DFT results

Compound  Case  Method  Remark  Added area-specific resistance vs. the undoped boundary [fΩ m²]  Specific resistance [fΩ m²]  Mean probability of electron backscattering at the interface [%]  Landauer conductance per unit cross-sectional area [×10¹⁵ S/m²]
bcc Mo Σ17(530)/[001] symmetric tilt GB with P solute atoms  interstitial, 3.46 solute atoms per nm²  PBEsol + Landauer transport  the same calculation in r2SCAN missed its lab check on pure metals' clean boundaries; the solute changed the boundary's structure; may not be converged  0.076  0.887  52.3  0.5900
Ta guest atoms at the symmetric (11-21)[1-100] tilt boundary of hcp Ru  substituting for Ru, 2.39 solute atoms per nm²  LAK + Landauer transport  the same calculation in r2SCAN missed its lab check on pure metals' clean boundaries; may not be converged  0.108  0.506  44.3  0.8750
ruthenium at a Σ5 (001) twist grain boundary in face-centered cubic copper  substituting for Cu, 3.13 solute atoms per nm²  LDA + Landauer transport  the same calculation in r2SCAN missed its lab check on pure metals' clean boundaries; what a magnetic solute adds depends strongly on the functional; the functionals differ on the solute's moment; may not be converged; its magnetic state is unsure  0.456  0.616  40.6  0.6593
interstitial N at the Σ7 (321)[-111] symmetric tilt grain boundary in CsCl-type NiAl  1.09 solute atoms per nm²  r2SCAN + Landauer transport  this method missed its lab check on pure metals' clean boundaries; may not be converged  0.143  0.882  47.9  0.5432
B substituting for Si at the (101) twin boundary in C54 TiSi₂  2.49 solute atoms per nm², with a the shortest axis and c the longest  r2SCAN + Landauer transport  this method missed its lab check on pure metals' clean boundaries; may not be converged  -0.038  0.944  37.8  0.4003
manganese-containing Σ = 7 (321)[-111] symmetrical tilt boundary in face-centred cubic Rh  substituting for Rh, 3.7 solute atoms per nm²  PBEsol + Landauer transport  the same calculation in r2SCAN missed its lab check on pure metals' clean boundaries; what a magnetic solute adds depends strongly on the functional; may not be converged  0.108  0.614  58.5  0.9523
Mo_Ru at the Σ5(310)[001] STGB in RuAl (CsCl structure)  1.18 solute atoms per nm²  r2SCAN + Landauer transport  this method missed its lab check on pure metals' clean boundaries; may not be converged  0.060  2.45  76.2  0.3111
C substituting for Si at the (011) twin boundary in MnP-type NiSi  1.51 solute atoms per nm²  LAK + Landauer transport  the same calculation in r2SCAN missed its lab check on pure metals' clean boundaries; may not be converged  0  1.89  51.4  0.2719
Ti solute at the fcc Al Σ3 (112)[1-10] STGB  substituting for Al, 1.28 solute atoms per nm²  PBEsol + Landauer transport  the same calculation in r2SCAN missed its lab check on pure metals' clean boundaries; the solute changed the boundary's structure; may not be converged  0.136  0.432  39.2  0.9083
substitutional Zn on the Si site at the (112)[1-10] symmetric tilt grain boundary of C11b MoSi₂  2.44 solute atoms per nm²  r2SCAN + Landauer transport  this method missed its lab check on pure metals' clean boundaries; may not be converged; sensitive to the cell, as the crystal has few channels  31.9  46.8  85.9  0.01835
silicon at a coherent Σ3 (111)[1-10] twin boundary in face-centered cubic iridium  substituting for Ir, 3.12 solute atoms per nm²  r2SCAN + Landauer transport  this method missed its lab check on pure metals' clean boundaries; may not be converged  0.305  0.403  43.2  1.072
Mo_Al substitution at the Σ5 (210)[001] STGB in Cu3Au-type Al₃Sc  0.89 solute atoms per nm²  PBEsol + Landauer transport  the same calculation in r2SCAN missed its lab check on pure metals' clean boundaries; may not be converged  0.58  2.06  54.4  0.2640